First-principles data

When a near-interface O vacancy in a-Al₂O₃/β-Ga₂O₃(2̄01) (3.3 Å into the β-Ga2O3 from interface 1, total charge +2, reaction: H in the O vacancy + H on a nearby anion → the vacancy + H2) is calculated with r²SCAN + transition-state theory with a kT/h prefactor (remark: one path at one site in one model; not checked against measurements), the log10 of the zero-point-energy-corrected forward reaction frequency in Hz (s⁻¹) at 125 °C is -5.9, the log10 of the zero-point-energy-corrected forward reaction frequency in Hz (s⁻¹) at 400 °C is 2.0, the log10(k_reverse [s⁻¹]) at 125 °C, incl. ZPE is 0.7 and the log10(k_reverse [s⁻¹]) at 400 °C, incl. ZPE is 5.9. When a Si dangling bond (backed by two Si and one O) near the interface of Al2O3 on Si(001) (0.6 Å into the Si from interface 1, the upper (001) face of Si against Al2O3, total charge 0, reaction: among the atoms of Si-H + HCl, a step that breaks Si-H and O-H and forms Si-Cl, Al-O and H-H) is calculated with r²SCAN + transition-state theory with a kT/h prefactor (remark: one path at one site in one model; a more direct path may be much lower; not checked against measurements), the log10 of the zero-point-energy-corrected forward reaction frequency in Hz (s⁻¹) at 125 °C is 0.4 and the log10 of the zero-point-energy-corrected forward reaction frequency in Hz (s⁻¹) at 400 °C is 5.7.